Computed values

HSE12s gives the neutral Co_{Ni} defect in MgCoNi2C (space group P4/mmm) (periodic cell with 30 atoms) a density of electronic states g(E) within roughly 0.4 eV on either side of the Fermi level of 0.284 states/eV per atom.
LDA predicts that the neutral Al_{Co} defect in Co2AlGe (space group P4/mmm) (periodic cell with 32 atoms) has a density of electronic states g(E) within roughly 0.4 eV on either side of the Fermi level of 0.580 states/eV per atom.
HSE06 gives ordered IrRhZnAl0.5In0.5 (space group P-42m) (remark: doubtful) a density of electronic states g(E) within roughly 0.4 eV on either side of the Fermi level of 0.239 states/eV per atom.
r2SCAN+SOC predicts that the Sn_{Nb} defect (site 1 of 3) in 4H-niobium(IV) selenide (space group P-6m2) (site fraction 1/16) (remark: doubtful: the cells may differ in a second way, such as a distortion that only some of them made, so their differences needn't come from the stated change) has a density of electronic states g(E) within roughly 0.4 eV on either side of the Fermi level of 0.627 states/eV per atom.